PBEsol run on ZrGe₃Si₂N₈ [C2] (remark: doubtful) finished: hole effective mass (harmonic mean over directions) = 1.534 m0
PBE run on Hf3SnO8 [P-43m] (remark: doubtful) finished: hole effective mass (harmonic mean over directions) = 1.577 m0
rev-vdW-DF2 run on Ba₂Bi₂Se₅ [P3̄m1] finished: hole effective mass (harmonic mean over directions) = 0.517 m0, G_VRH = 21.39 GPa, Young's modulus (Voigt–Reuss–Hill average) = 54.03 GPa, elastic stiffness c11 = 71.69 GPa, elastic stiffness c12 = 20.95 GPa
mBJ run on Al2SiO5 [Pnnm] (remark: doubtful) finished: hole effective mass (harmonic mean over directions) = 3.760 m0
PBE+D3 run on ordered Al₀.₅Ga₁.₅O₃ [R3], +1% biaxial strain in the (0001) plane finished: hole effective mass (harmonic mean over directions) = 1.658 m0, strain energy = 2.771 meV/atom, mean in-plane stress (negative in compression) = 4.549 GPa
PBE run on Cs₂Cu₂TiSe₄ [P4₂/mcm], at 1.5 GPa (remark: doubtful) finished: hole effective mass (harmonic mean over directions) = 1.587 m0
revPBE+D3(BJ) run on ordered ZnGe₀.₅Si₀.₅N₂ [Pc] finished: hole effective mass (harmonic mean over directions) = 1.078 m0
r²SCAN run on MgPbSe₂ [R3m] (remark: doubtful) finished: hole effective mass (harmonic mean over directions) = 0.600 m0
r²SCAN run on Ge₄InBi₃Te₁₀ [Pm] (remark: doubtful: the gap is so narrow that the bands may be inverted) finished: hole effective mass (harmonic mean over directions) = 0.274 m0
LDA run on barium sulfate (BaSO₄) [Cmcm] (remark: doubtful) finished: hole effective mass (harmonic mean over directions) = 4.648 m0
PBEsol run on strontium selenate (SrSeO₄) [F4̄3m], on the lattice of BaSeO4 (remark: doubtful) finished: hole effective mass (harmonic mean over directions) = 1.950 m0
r²SCAN run on CSiO₄ [I4₁md] finished: hole effective mass (harmonic mean over directions) = 2.076 m0
PBE run on W2SSe3, sheet, +3% uniaxial strain in its plane, at right angles to a shortest lattice vector finished: hole effective mass (harmonic mean over directions) = 0.425 m0, strain energy = 9.708 meV/atom, in-plane uniaxial stress (+ tensile, − compressive) = 3.288 N/m
r²SCAN+rVV10 run on MgZn₅O₆ [C222], +1.5% uniaxial strain along [001] finished: hole effective mass (harmonic mean over directions) = 0.642 m0
revTPSS run on Sb2Se3 [Pnma], +2% biaxial strain in the (100) plane finished: hole effective mass (harmonic mean over directions) = 0.509 m0
r²SCAN+D3(BJ) run on ordered GeS₀.₂₅Se₁.₇₅ [C2], +1% biaxial strain in the (010) plane finished: hole effective mass (harmonic mean over directions) = 0.545 m0
PBE run on Pb3SSeTe [Cm] finished: hole effective mass (harmonic mean over directions) = 0.246 m0
PBEsol run on Mg2TlAlCl8 [Cmmm], at 1 GPa (remark: doubtful) finished: hole effective mass (harmonic mean over directions) = 0.591 m0
PBEsol run on ordered SnS₀.₅Se₀.₅, 2D slab, on the lattice of Ge2SSe finished: hole effective mass (harmonic mean over directions) = 0.173 m0
PBEsol run on YLuO₃ [P3m1], +3% biaxial strain in the (0001) plane finished: hole effective mass (harmonic mean over directions) = 0.880 m0
rev-vdW-DF2 run on ordered W₀.₅Mo₀.₅Te₂ [P3̄m1], -1.6% biaxial strain in the (0001) plane finished: hole effective mass (harmonic mean over directions) = 0.590 m0, mean in-plane stress (negative in compression) = -2.582 GPa
PBE run on CuGaW2O8 [P2], +1.5% biaxial strain in the (010) plane (remark: doubtful) finished: hole effective mass (harmonic mean over directions) = 2.302 m0
rev-vdW-DF2 run on manganese chloride (MnCl₂) [C2/m], +3% shear strain between [010] and [100] (remark: doubtful) finished: hole effective mass (harmonic mean over directions) = 2.065 m0
PBEsol run on ordered Sr₀.₅Ca₀.₅TiO₃ [I4̄2m], -1.6% biaxial strain in the (001) plane (remark: doubtful) finished: hole effective mass (harmonic mean over directions) = 1.039 m0
r²SCAN run on WO3 [P4/nmm] (remark: doubtful) finished: hole effective mass (harmonic mean over directions) = 1.623 m0
PBEsol run on ordered Si₂.₅Ge₀.₅N₄ [Pm], -2.4% biaxial strain in the (100) plane (remark: doubtful) finished: hole effective mass (harmonic mean over directions) = 1.237 m0, strain energy = 18.28 meV/atom
LDA run on Pb3SnTi2O9 [Cmmm] (remark: doubtful) finished: hole effective mass (harmonic mean over directions) = 0.471 m0
PBEsol run on TlRbAu2O4 [Amm2] finished: hole effective mass (harmonic mean over directions) = 2.989 m0
WC run on LiZnP [F-43m], +0.75% uniaxial strain along [110] finished: hole effective mass (harmonic mean over directions) = 0.217 m0
PBEsol run on Al3PAs2 [Imm2], -2% uniaxial strain along [010] finished: hole effective mass (harmonic mean over directions) = 0.276 m0, strain energy = 3.146 meV/atom, longitudinal stress in uniaxial tension (+) or compression (−) = -2.308 GPa
PBEsol run on TiSi₃O₈ [P3m1], +4.5% biaxial strain in the (10-10) plane, other dimensions held finished: hole effective mass (harmonic mean over directions) = 1.532 m0, strain energy = 64.29 meV/atom, mean in-plane stress (negative in compression) = 11.29 GPa
PBEsol run on ordered Ba₀.₅Ca₀.₅SnO₃ [P4/mmm] (remark: doubtful) finished: hole effective mass (harmonic mean over directions) = 1.049 m0